Simulation summary

Ru substituting for Si in ilmenite-type ZnSiO3 in R-3 (1 in 8) was studied in DFT (r2SCAN), where its net spin moment of the cell equals 2 μB.